With ωB97X-D3(BJ), we obtain for gaseous GaCl(AsH3) (name: (arsine)chlorogallium) a zero-point energy of 0.676 eV, a lowest harmonic wavenumber of 84 cm-1 and a highest harmonic wavenumber of 2314 cm-1. Calculations on gaseous BeI2⁻ (doublet, anion of: beryllium diiodide) with ωB97X-D3(BJ) yield a zero-point energy of 0.062 eV. With ωB97X-D3(BJ), we obtain for gaseous PH(SiH3) (name: hydrido(silyl)phosphorus) a zero-point energy of 0.896 eV, a lowest harmonic wavenumber of 194 cm-1 and a highest harmonic wavenumber of 2424 cm-1. With ωB97X-D3(BJ), we obtain for gaseous CuFCl⁻ (singlet, anion of: chlorofluorocopper) a zero-point energy of 0.070 eV. Calculations on gaseous B(SiH3)Cl2 (name: dichloro(silyl)borane) with ωB97X-D3(BJ) yield a zero-point energy of 0.854 eV and a highest harmonic wavenumber of 2263 cm-1. With ωB97X-D3(BJ), we obtain for gaseous SiCpH3 (name: (cyclopentadienyl)silane) a zero-point energy of 2.981 eV. Calculations on gaseous SH (name: sulfanyl radical) with ωB97X-D3(BJ) yield a zero-point energy of 0.170 eV and a harmonic wavenumber of 2742 cm-1. Calculations on gaseous YCl2Br⁺ (doublet, cation of: bromodichloroyttrium) with ωB97X-D3(BJ) yield a zero-point energy of 0.079 eV. With ωB97X-D3(BJ), we obtain for gaseous ReOCl2⁺ (triplet, cation of: dichlorooxorhenium) (remark: a ground state's spin is unsure) a zero-point energy of 0.157 eV. With ωB97X-D3(BJ), we obtain for gaseous Ir(OAc) (name: (acetato)iridium) (remark: a ground state's spin is unsure) a zero-point energy of 1.389 eV, a lowest harmonic wavenumber of 25 cm-1 and a highest harmonic wavenumber of 3194 cm-1. Calculations on gaseous Al(C5Me5)Me2 (name: dimethyl(pentamethylcyclopentadienyl)aluminium) with ωB97X-D3(BJ) yield a zero-point energy of 8.035 eV. With ωB97X-D3(BJ), we obtain for gaseous CCl2I2⁺ (doublet, rearranged, cation of: dichlorodiiodomethane) a zero-point energy of 0.222 eV, a lowest harmonic wavenumber of 140 cm-1 and a highest harmonic wavenumber of 893 cm-1. With ωB97X-D3(BJ), we obtain for gaseous Al(AsH3)⁻ (triplet, anion of: (arsine)aluminium) a zero-point energy of 0.597 eV, a lowest harmonic wavenumber of 201 cm-1 and a highest harmonic wavenumber of 2085 cm-1. With ωB97X-D3(BJ), we obtain for gaseous Sn(iPr)(NMe2)⁻ (doublet, anion of: (dimethylamido)(isopropyl)tin) a zero-point energy of 4.698 eV. Calculations on gaseous RuCl2(NH2)⁻ (triplet, anion of: amidodichlororuthenium) with ωB97X-D3(BJ) yield a zero-point energy of 0.745 eV, a lowest harmonic wavenumber of 78 cm-1 and a highest harmonic wavenumber of 3637 cm-1. Calculations on gaseous BH2(OSiMe3)⁺ (doublet, cation of: (trimethylsiloxy)borane) with ωB97X-D3(BJ) yield a zero-point energy of 3.662 eV.